First-principles data

We ran r²SCAN on Ba4Ge2SeS7 in P1 and found that its highest zone-centre vibration of the computed cell is 401.5 cm⁻¹.

When PbSnF$_2$Br$_2$ in Pm is calculated with rVV10, the highest zone-centre vibration of the computed cell is 326.6 cm⁻¹ and the energy of mixing from SnFBr and PbFBr in the P21/m structure is -2.518 meV/atom.

When Li$_4$Cs$_2$BrCl$_5$ in I-42m is calculated with HSE06, the highest zone-centre vibration of the computed cell is 386.8 cm⁻¹ and the energy of mixing from CsLi2Br3 and CsLi2Cl3 in the P-4m2 structure is 7.620 meV/atom.

When PtSn$_2$Se$_3$S$_3$ in P1 is calculated with rev-vdW-DF2, the highest zone-centre vibration of the computed cell is 306.1 cm⁻¹ and the energy of mixing from Sn2PtSe6 and Sn2PtS6 in the P-31m structure is 3.275 meV/atom.

We ran PET-MAD-S 1.6+D3(BJ) (machine-learned potential) on SrH2Se2 in C2/m and found that its highest zone-centre vibration of the computed cell is 2454 cm⁻¹.

When CoAuAg$_2$O$_4$ in Pm is calculated with PBEsol, the highest zone-centre vibration of the computed cell is 592.0 cm⁻¹ and the largest spin moment on one atom is 1.410 μB.

We ran r²SCAN on MgCd3Se4 in P-43m and found that its highest zone-centre vibration of the computed cell is 276.6 cm⁻¹ and its energy of mixing from MgSe and CdSe in the F-43m structure is 1.666 meV/atom.

We ran r²SCAN on ordered Sr$_{0.75}$Ca$_{0.25}$O$_2$ in P2 and found that its highest zone-centre vibration of the computed cell is 891.7 cm⁻¹ and its energy of mixing from SrO2 and CaO2 in the C2/c structure is 10.32 meV/atom.

We ran PBEsol on Zn6SeS5 in P31m and found that its highest zone-centre vibration of the computed cell is 332.6 cm⁻¹ and its energy of mixing from ZnS and ZnSe in the P63mc structure is 3.431 meV/atom.

We ran PET-OMat-S (machine-learned potential) on InAl$_2$P$_3$ in P6$_3$22 and found that its highest zone-centre vibration of the computed cell is 337.8 cm⁻¹ and its energy of mixing from AlP and InP in the P63/mmc structure is 71.27 meV/atom.

We ran PBEsol on ordered Ba$_{0.5}$Sr$_{0.5}$Cl$_2$ in P4/mmm and found that its highest zone-centre vibration of the computed cell is 202.7 cm⁻¹ and its energy of mixing from SrCl2 and BaCl2 in the Fm-3m structure is 6.790 meV/atom.

We ran r²SCAN on MoLa$_3$O$_6$ in R-3 (remark: not the ground state) and found that its highest zone-centre vibration of the computed cell is 551.2 cm⁻¹.